DFT results

Calculations on orthorhombic ZrNbGe (Pnma) with r2SCAN yield an average QTAIM atomic volume of Zr of 15.6 Å3, an average QTAIM atomic volume of Nb of 18.2 Å3 and an average QTAIM atomic volume of Ge of 21.9 Å3. Calculations on cubic Mn2PtZn (F-43m) with r2SCAN yield an average QTAIM atomic volume of Mn of 11.9 Å3, an average QTAIM atomic volume of Pt of 21.7 Å3 and an average QTAIM atomic volume of Zn of 12.2 Å3. Calculations on hexagonal Zr3RhPt2Zn3 (P-62m) with r2SCAN yield an average QTAIM atomic volume of Zr of 13.7 Å3, an average QTAIM atomic volume of Rh of 20.3 Å3, an average QTAIM atomic volume of Pt of 24.1 Å3 and an average QTAIM atomic volume of Zn of 14.7 Å3. Calculations on orthorhombic La3Ag4Al4 (Immm) with r2SCAN yield an average QTAIM atomic volume of La of 24.2 Å3, an average QTAIM atomic volume of Ag of 27.9 Å3 and an average QTAIM atomic volume of Al of 18.9 Å3. With r2SCAN, we obtain for cubic FeRuPtAl (F-43m) an average QTAIM atomic volume of Fe of 9.8 Å3, an average QTAIM atomic volume of Ru of 18.3 Å3, an average QTAIM atomic volume of Pt of 21.6 Å3 and an average QTAIM atomic volume of Al of 5.0 Å3. With r²SCAN+rVV10, we obtain for orthorhombic RaAg2GeSe4 (I222) an average QTAIM atomic volume of Ag of 22.9 Å3, an average QTAIM atomic volume of Ra of 30.8 Å3, an average QTAIM atomic volume of Ge of 15.1 Å3 and an average QTAIM atomic volume of Se of 31.7 Å3. Calculations on tetragonal Cs4PoSe (P4/mmm) with r²SCAN+rVV10 yield an average QTAIM atomic volume of Cs of 43.0 Å3, an average QTAIM atomic volume of Po of 69.8 Å3 and an average QTAIM atomic volume of Se of 53.1 Å3. With r²SCAN+rVV10, we obtain for Tl2AgCuI4 (I-42m) an average QTAIM atomic volume of Tl of 29.4 Å3, an average QTAIM atomic volume of Ag of 22.8 Å3, an average QTAIM atomic volume of Cu of 16.2 Å3 and an average QTAIM atomic volume of I of 39.3 Å3. With r2SCAN, we obtain for tetragonal MgGaN (P4/nmm) an average QTAIM atomic volume of Mg of 5.1 Å3, an average QTAIM atomic volume of Ga of 15.4 Å3 and an average QTAIM atomic volume of N of 17.0 Å3. Calculations on orthorhombic NaHgPO4 (Cmcm) with r2SCAN yield an average QTAIM atomic volume of Na of 8.1 Å3, an average QTAIM atomic volume of Hg of 19.2 Å3, an average QTAIM atomic volume of P of 2.8 Å3 and an average QTAIM atomic volume of O of 14.7 Å3. With r2SCAN, we obtain for DyMo6Se8 (R-3) an average QTAIM atomic volume of Dy of 17.3 Å3, an average QTAIM atomic volume of Mo of 14.2 Å3 and an average QTAIM atomic volume of Se of 25.7 Å3. With r2SCAN, we obtain for orthorhombic Cu3AuIn (Imma) an average QTAIM atomic volume of Cu of 12.5 Å3, an average QTAIM atomic volume of Au of 19.6 Å3 and an average QTAIM atomic volume of In of 16.1 Å3.